DFT results

PBE predicts that a neutral hafnium-site vacancy in HfC in No. 194 (32-atom supercell, C-rich conditions) (remark: doubtful) has a formation energy of 7.1 eV. PBEsol predicts that Li3P in No. 191 has a static dielectric constant of 8. PBE predicts that the (10-10) face of CoNi2Si6 in No. 164 (film thickness 6.5 Å) has a density of states within about 0.2 eV of the Fermi level of 0.515 states/eV per atom. PBEsol predicts that the (010) face of In4GaAlN6 in No. 8 (film thickness 10.2 Å) has a surface energy of 1.6 J/m2.